Computed values

Compound; Symmetry; System; Method; Remark; Result
copper; #225; H_i-V_Cu; LAK + defect scattering theory; -; dilute-limit defect resistivity per at.% 3.38 μΩ cm per at.%
reaction Hf(cyclo[CCHCHCHCH])CpCl* → Hf(cyclo[CCHCHCHCH])(Cp)* + Cl* on Hf/N-terminated HfN(100); -; -; rev-vdW-DF2; this method puts whole depositions too far uphill; reaction energy with each species adsorbed separately 0.40 eV
the aqueous cleavage of the Si-Si bond of Si(SiH3)F2-SiH3 (a cluster model of silicon) by F⁻; -; 4 further explicit waters, etchant at 1 mol/L, associative path; PBE0-D3(BJ)/SMD//B3LYP-D4; "this method missed its lab check; the change with temperature is unreliable"; log10 of the per-bond transition state theory rate in s⁻¹ at 80 °C in 1 M etchant 3.0
one O2 molecule on free-standing monolayer 1H-MoS2 with a vacancy of one Mo and three of its S neighbours (cut from the upper face); -; -; HSE06-D3(BJ) on r2SCAN+rVV10 geometries; "r2SCAN+rVV10 missed its lab check on the few such cases measured; the defect has reconstructed, with an atom moved to another site; one such state, which may not be the lowest"; ΔE_diss for dissociative adsorption, negative if exothermic from the free gas -3.76 eV
amorphous InGaZnO4 with a low mass density of 5.53 g cm⁻³; -; "Zn atom (bonded to 2 O; to 3 O without the defect; 1.39 Å from the defect) at an O vacancy with one H 3.2 Å away (charge -1; as H on metal; the missing O was bonded to 3 In and 1 Ga; the metals nearest to the vacant site are Zn at 1.4 Å, In at 1.8 Å, In at 2.3 Å, Ga at 3.0 Å and Ga at 3.5 Å)"; DFT (r2SCAN); "not checked against measurements; a learned potential made the glass; metals trap two of the electrons, and in HSE06 such forms are almost never as stable as charge +1; includes a lasting rearrangement of the glass; without the cell's charged background, about 0.2 eV higher per unit of positive charge; with the core hole its sign may differ"; "initial-state chemical shift of the Zn 1s binding energy from its mean in the defect-free film 1.10 eV; initial-state chemical shift of the Zn 1s XPS binding energy from the same atom's defect-free value 0.45 eV"
NH2/NH-terminated β-Si3N4(0001) with 6.0 NH2 nm⁻² and 6.0 NH nm⁻²; -; "C atom (in a molecule with no bond to the surface; bonded to 3 H and C; one of 4 alike) of intact adsorbed Hf(NEtMe)4, coverage 0.67 per nm²"; r2SCAN ΔSCF on r2SCAN+rVV10 geometries; not checked against measurements; "C 1s core-level shift (CLS) relative to the C atom with 3 H and one C as nearest neighbors in the free Hf(NEtMe)4 molecule -0.49 eV; carbon 1s initial-state core-level shift relative to C bonded to 3 H and C in gaseous Hf(NEtMe)4 0.07 eV; ΔBE_final(C 1s) vs. gas-phase TEMAHf, C with 3 H and C neighbours -0.56 eV"
the aqueous oxidation of the Ge-Ge bond of Ge(GeH3)3-GeH3 (a cluster model of germanium) by H2SO5; -; 3 further explicit waters, etchant at 1 mol/L, its parts already together, one-step oxidation; B3LYP-D4/C-PCM; "this method missed its lab check; ωB97M-V's barriers for Ge and SiGe are far above those from measured etch rates"; Gibbs free energy increase at 25 °C between the two points that define the ωB97M-V barrier 122.9 kJ mol⁻¹
Al(C2H5)2(dmap)* → Al(C2H5)2* + dmap* on the Al-terminated Ni2Al3(10-11) surface; -; dmap: 1-dimethylamino-2-propoxide; rev-vdW-DF2; this method puts whole depositions too far uphill; reaction energy with each species adsorbed separately -0.16 eV
SiH3(NiPr2) on the bare (10-10) surface of wurtzite ZnO; -; coverage 0.75 per nm², intact; rev-vdW-DF2//r2SCAN+rVV10; "not checked against measurements; at best metastable, as a reacted form is lower in r2SCAN+rVV10"; adsorption energy E_ads (negative = exothermic) -1.18 eV
an O vacancy near the interface of orthorhombic HfO2(100) on amorphous SiO2; -; 0.3 Å into the orthorhombic HfO2 from interface 1, at a site bonded to 2 Hf + 1 Si; hybrid DFT (HSE06); one site in one model; "net spin moment, q = +2 0.00 μ_B; closest Si···Hf approach across the vacancy at charge state +2 3.73 angstrom"
interstitial Ga in amorphous HfO2; -; mean over cells' lowest sites; r2SCAN+rVV10 on r2SCAN geometries; "not checked against measurements; a learned potential made the glass; charge or spin leaves the guest in some cells"; transition level ε(1+/0) measured from the VBM 3.49 eV
diamond (carbon); -; Mg_C-O_C, charge -1, spin 1/2, about Cs symmetry, nucleus: O with 2 C at 1.42 Å and 1 Mg at 1.75 Å, part of the defect, 2.06 Å from the atom with the most spin; DD-PBE0 on HSE06 geometries; -; "¹⁷O Fermi contact term -194 MHz; anisotropic ¹⁷O hyperfine coupling constant b (A∥ = a + 2b) -12.8 MHz; electric quadrupole interaction constant eQV_zz/h of O-17 -12.4 MHz; Voronoi spin population of the atom 0.090 electrons"
Ti5Si3(0001) slab with one Ir atom substituted at the Si site 2.6 Å below its Si/Ti-terminated surface; -; -; rev-vdW-DF2; not fully relaxed; "vertical position of Ir above the clean surface's outermost atoms -2.51 angstrom; off-site relaxation distance of iridium 0.10 angstrom; Ir–Ti NN distance 2.51 angstrom; Ir–Si NN distance 2.73 angstrom; atoms-in-molecules (AIM) charge of iridium -2.09 e; maximum displacement of the host atoms 0.24 angstrom"
amorphous In-Ga-O with In:Ga = 3:1; -; Ga atom (bonded to 4 O at 1.85 to 1.90 Å), defect-free, quenched sample 8; HSE06 on r2SCAN geometries; "such values missed their lab check; a learned potential made the glass"; C_Q(⁷¹Ga) 22.1 MHz
TS1 for F⁻ cleaving the Si-N bond of SiF3-NHSi(NH2)3, a Si3N4 cluster model, in water; -; "3 further explicit waters, etchant at 1 mol/L, associative path; at this point: Si-F forms"; B3LYP-D4/C-PCM; -; "interatomic distance r(Si-N) for the bond to the departing group 1.666 angstrom; imag. freq. (abs. value) 30 cm⁻¹; length of the forming Si–F bond 3.002 angstrom; angle between the incoming and leaving groups at the reaction center 78 degrees"
β-gallium sesquioxide; #12; Al_Ga-Li_Ga, charge +1, spin 3/2, on the Ga site with 4 O at a mean 1.84 Å and the Ga site with 6 O at a mean 2.00 Å, about C1 symmetry, nucleus: Ga with 4 O at 1.82 to 1.89 Å, 3.64 Å from the atom with the most spin; PBEsol on HSE06 geometries; "the ground state is unsure; the sign means little, as η is near 1"; ⁶⁹Ga quadrupolar coupling constant C_Q 18.0 MHz
4H-SiC; P63mc; B on C's site next to Mg on Si's site, 4H polytype, charge -2, spin 1/2, on the quasi-cubic site of C and the quasi-cubic site of Si, about C3v symmetry, nucleus: B with 3 Si at 1.89 to 1.90 Å and 1 Mg at 2.21 Å, part of the defect and with the most spin; hybrid DFT (HSE06); -; "C_Q(¹¹B) 2.39 MHz; asymmetry parameter of the electric-field-gradient (EFG) tensor 0.00; Voronoi spin population of the atom 0.531 electrons; spin-up minus spin-down s occupation in the atom's PAW sphere 0.019 electrons; l = 1 component of the spin population in the atom's PAW sphere 0.272 electrons"
diamond (Fd-3m) with Bi_C defects at a concentration of 5.5×10²¹ cm⁻³ (site fraction 3.12%); -; periodic array of neutral dopants, at the undoped r2SCAN lattice, no spin-orbit coupling; LAK on r2SCAN geometries; "not checked against measurements; its carriers are neither clearly free nor bound"; "change in VBM energy due to doping, with the host atom cores as reference 0.635 eV; spectral weight retained by the valence band edge 63 %; Bi-projected weight of the valence-band edge 16 %"
amorphous indium gallium zinc oxide with an atomic ratio of In:Ga:Zn = 3:1:1; -; O atom (bonded to 3 In and 1 Zn at 1.97 to 2.22 Å), defect-free, quenched sample 8; HSE06 on r2SCAN geometries; "such values missed their lab check; a learned potential made the glass"; ¹⁷O quadrupole coupling constant (C_Q) 0.86 MHz
Ga on Si's site near the interface of pseudomorphic Si0.75Ge0.25 on Si(001); -; 2.0 Å into the Si from interface 1, at a site bonded to 4 Si; hybrid DFT (HSE06); "one site in one model; shallow levels aren't counted"; defect charge q stable over the whole Si0.75Ge0.25 bandgap -1 e
thermal ALD of MoSi2 on Mo/Si-terminated tetragonal MoSi2(110) from Mo((CH3)3CN)2(N(CH3)2)2, then SiCl4, then H2; -; doses: 10 Pa for 2 s then 100 Pa for 10 s then 100 Pa for 10 s, with 5 s purges; a mean-field microkinetic model on r2SCAN+rVV10//rev-vdW-DF2 (worse than guessing on published processes); "this model missed its lab check; growth from the precursor alone may be false; the model has no sink for the precursor's carbon, so any that stays limits growth; some by-products' volatility is assumed; saturation is unsure, as dense layers rebuild the surface; no growth of MoSi2, with solid Si3N4 favoured; that may be false, as this functional puts deposition too far uphill"; "net number of Mo atoms deposited per unit area per cycle at 100 °C 0.00 atoms/nm²; net number of Si atoms deposited per unit area per cycle at 100 °C 0.00 atoms/nm²; net number of Mo atoms deposited per unit area per cycle at 200 °C 0.00 atoms/nm²; net number of Si atoms deposited per unit area per cycle at 200 °C 0.0074 atoms/nm²; net number of Mo atoms deposited per unit area per cycle at 300 °C 0.00 atoms/nm²; net number of Si atoms deposited per unit area per cycle at 300 °C 0.00 atoms/nm²"
gaseous TiCl3(dmp)⁺; -; doublet, cation of: trichloro(3-dimethylaminopropyl)titanium; ωB97X-D3(BJ); the ion is at best metastable; "Ti partial atomic charge (Hirshfeld) 0.46 e; q_Hirshfeld per Cl atom -0.05 e; Hirshfeld charge on the 3-dimethylaminopropyl ligand 0.69 e; Hirshfeld spin population ρ_spin(Ti) 0.11; Hirshfeld spin on each Cl 0.04; Hirshfeld spin population on the 3-dimethylaminopropyl ligand 0.80"
surface step Ru(acac)3* → Ru(acac)2* + acac* on a slab of Ru(10-15) carrying 4.1 preadsorbed CH3 per nm²; -; 1.69 nm² cell, acac: acetylacetonate; rev-vdW-DF2; this method missed its lab check on clean surfaces' barriers; "E_a from the adsorbed reactant 0.19 eV; E_TS(covered) − E_TS(clean), both relative to the gas phase 1.96 eV"
zinc-blende SiGe; F-43m; Sn on Ge's site next to a vacancy of Si, an ordered alloy, charge 0, spin 1, about C3v symmetry, nucleus: Si with 4 Ge at 2.39 to 2.41 Å, 2.4 Å from the atom with the most spin, mean of 6 alike; DD-PBE0 on HSE06 geometries; "the ground state is unsure; probably depends on the cell's size"; Voronoi spin population of the atom 0.039 electrons